Simulation summary

Q: What does PBE give for Nd$_5$Mn$_2$B$_2$C$_5$ (space group #65)?
A: The E$_f$ is 0.0 eV per atom.

Task: estimate the PBEsol result for Mn$_2$Fe$_2$CoNi$_3$ (space group #99) (under an applied pressure of 10 GPa).
Answer: volumetric strain -4.063 %

As measured, AlAs (F-43m) has a band gap of 2.13 eV (zincblende, 300 K).
Q: What does HSE06 give for aluminum arsenide?
A: The computed E$_{gap}$ is 2.1 eV.

Q: What does PBE+D3(BJ) give for WMoS3Se (space group Cm) (+6.75% shear strain between [001] and [010]) (remark: without LO-TO splitting)?
A: The highest Γ-point phonon frequency is 439 cm⁻¹.

Task: estimate the PBEsol result for ScCuTe$_2$ (space group #156) (remark: doubtful: the gap is so narrow that the bands may be inverted).
Answer: electron effective mass m* 0.57 m₀

Task: estimate the LDA result for ordered Sb$_2$S$_{1.5}$Te$_{1.5}$ (space group #71).
Answer: average volume per atom 26 Å^3/atom

Task: estimate the r²SCAN+rVV10 result for ScB3N4 (space group Imm2).
Answer: E$_f$ -0.6 eV per atom

Q: What does PBE give for SnWO$_5$ (space group #26) (-0.8% equibiaxial strain in (100))?
A: The E$_{strained}$ − E$_{unstrained}$ is 0.483 meV/atom and the mean in-plane normal stress in the tension-positive convention is -0.163 GPa.